Relaxed structures from a DFT study of the aqueous cleavage of the Si-Si bond of SiF-Si at a corner of a ten-atom cage cut from silicon and capped with H, as on a (111) face (a cluster model of silicon) by OH⁻ with N(CH3)4⁺; 3 further explicit waters, its parts already together

They can include metastable forms and fragments. Learned potentials proposed many of the starting structures.

The reactants' complex (4 C, 1 F, 34 H, 1 N, 4 O and 10 Si atoms, singlet), relaxed in B3LYP-D4 in a continuum of water:
54
pbc="F F F"
F -1.748 -2.472 -2.043
Si -0.65 -1.256 -2.314
Si 1.464 -1.97 -1.579
Si 3.015 -0.258 -2.009
Si 2.4 1.712 -0.894
Si 0.242 2.36 -1.552
Si 0.306 2.818 -3.855
Si 0.949 0.891 -5.032
Si 3.069 0.182 -4.314
Si -0.598 -0.831 -4.625
Si -1.359 0.678 -1.185
O -1.161 -3.624 1.203
C -0.044 1.777 2.832
N 0.552 0.516 3.385
C -0.231 0.08 4.587
C 1.976 0.77 3.778
C 0.506 -0.561 2.344
O -3.616 0.364 2.587
O -4.195 -1.895 -0.482
O -3.184 -2.128 1.928
H 1.422 -2.287 -0.126
H 1.85 -3.203 -2.319
H 4.362 -0.703 -1.548
H 2.473 1.519 0.578
H 3.354 2.795 -1.263
H -0.168 3.586 -0.808
H -1.035 3.266 -4.323
H 1.28 3.912 -4.123
H 0.979 1.176 -6.495
H 3.469 -1.043 -5.06
H 4.075 1.244 -4.592
H -0.196 -2.066 -5.353
H -1.956 -0.432 -5.085
H -2.659 1.121 -1.758
H -1.546 0.41 0.261
H -0.414 -3.025 1.066
H -0.01 2.547 3.611
H -1.078 1.572 2.538
H 0.546 2.087 1.962
H -0.182 0.874 5.341
H 0.214 -0.844 4.974
H -1.269 -0.093 4.28
H 1.992 1.563 4.535
H 2.531 1.08 2.885
H 2.395 -0.158 4.186
H 0.959 -1.467 2.761
H -0.54 -0.745 2.076
H 1.068 -0.222 1.467
H -3.438 -0.606 2.337
H -3.19 0.878 1.886
H -3.816 -2.003 0.453
H -3.475 -2.174 -1.069
H -3.761 -2.685 2.471
H -1.928 -3.027 1.498

The products' complex (4 C, 1 F, 34 H, 1 N, 4 O and 10 Si atoms, singlet), relaxed in B3LYP-D4 in a continuum of water:
54
pbc="F F F"
F -1.657 1.497 2.903
Si -0.942 0.724 1.611
Si 1.305 1.427 1.891
Si 1.576 3.749 1.569
Si -0.506 4.828 1.43
Si -1.719 4.01 -0.407
Si -0.505 4.474 -2.36
Si 1.628 3.495 -2.304
Si 2.784 4.207 -0.39
Si 1.44 1.16 -2.311
Si -2.149 1.701 -0.18
O -1.134 -0.847 1.722
C 1.465 -2.416 -0.286
N 0.432 -3.268 -0.961
C -0.257 -4.118 0.064
C -0.576 -2.391 -1.641
C 1.095 -4.148 -1.977
O -2.383 -4.052 3.034
O 0.005 -2.557 3.341
O -3.25 -2.229 1.044
H 2.253 0.69 1.011
H 1.697 1.122 3.299
H 2.338 4.321 2.719
H -1.276 4.625 2.689
H -0.293 6.294 1.267
H -3.016 4.746 -0.491
H -0.351 5.95 -2.509
H -1.25 3.977 -3.551
H 2.39 3.903 -3.52
H 3.024 5.675 -0.493
H 4.114 3.536 -0.332
H 0.685 0.711 -1.119
H 0.716 0.687 -3.521
H -3.603 1.548 0.124
H -1.908 1.018 -1.481
H -0.387 -1.848 2.741
H 2.176 -3.073 0.227
H 0.959 -1.761 0.431
H 1.979 -1.822 -1.05
H 0.493 -4.754 0.549
H -0.732 -3.462 0.798
H -1.011 -4.732 -0.443
H -1.029 -1.734 -0.89
H -1.338 -3.031 -2.103
H -0.062 -1.799 -2.406
H 1.594 -3.511 -2.716
H 0.327 -4.764 -2.458
H 1.827 -4.782 -1.462
H -1.527 -3.608 3.225
H 2.78 0.517 -2.278
H -2.444 -1.661 1.257
H 0.064 -2.144 4.214
H -3.076 -2.584 0.16
H -2.767 -3.493 2.323

An intermediate (4 C, 1 F, 34 H, 1 N, 4 O and 10 Si atoms, singlet), relaxed in B3LYP-D4 in a continuum of water:
54
pbc="F F F"
F -0.159 1.965 0.272
Si -0.492 1.216 -1.358
Si -0.925 0.458 -3.692
Si -1.373 -1.82 -4.107
Si -3.258 -2.473 -2.877
Si -2.919 -1.812 -0.653
Si -1.06 -2.971 0.181
Si 0.838 -2.486 -1.107
Si 0.402 -3.132 -3.319
Si 1.384 -0.196 -1.126
Si -2.618 0.522 -0.607
O -0.288 2.784 -2.032
C 0.828 1.503 4.191
N 0.248 0.156 3.877
C -0.124 -0.539 5.151
C 1.264 -0.661 3.139
C -0.972 0.327 3.021
O 1.996 3.158 -3.507
O 3.757 2.918 -1.413
O 2.201 3.22 0.899
H 0.22 0.78 -4.61
H -2.087 1.179 -4.315
H -1.602 -2.122 -5.554
H -3.478 -3.946 -2.96
H -4.487 -1.813 -3.404
H -4.118 -2.166 0.166
H -0.832 -2.642 1.614
H -1.33 -4.437 0.108
H 1.997 -3.264 -0.573
H 0.075 -4.585 -3.394
H 1.626 -2.913 -4.143
H 2.287 -0.012 -2.303
H 2.227 0.078 0.074
H -2.976 0.994 0.764
H -3.666 1.085 -1.514
H -0.16 3.467 -1.355
H 1.093 1.995 3.248
H 1.721 1.361 4.812
H 0.076 2.09 4.73
H -0.544 -1.52 4.9
H -0.867 0.072 5.676
H 0.779 -0.654 5.763
H 2.148 -0.778 3.776
H 0.824 -1.638 2.908
H 1.526 -0.138 2.213
H -0.678 0.831 2.094
H -1.385 -0.665 2.803
H -1.701 0.931 3.574
H 1.136 3.013 -3.041
H 2.055 2.428 -4.141
H 4.13 2.024 -1.44
H 3.157 2.967 -2.199
H 2.741 3.102 0.086
H 1.359 2.761 0.702
